First-principles data

Compound  Symmetry  Functional  Cd–Pb nearest-neighbor distance [angstrom]  Rb–Cd nearest-neighbor distance [angstrom]
Rb₃CdPb₄  Pmmn  r²SCAN  3.01  3.62